Computed values

## trigonal Cs$_{2}$LiCrBr$_{6}$ (space group P$\bar{3}$m1), (10$\bar{1}$0)-oriented surface, t$_{film}$ = 12.9 Å
SevenNet-0 (machine-learned potential) results
surface energy: 0.05 J/m²

## trigonal La$_{3}$P$_{2}$S (space group P$\bar{3}$m1), (11$\bar{2}$0)-oriented surface, t$_{film}$ = 10.5 Å
optB86b-vdW results
remark: doubtful: it includes the strain energy of another functional's geometry
surface energy: 1.37 J/m²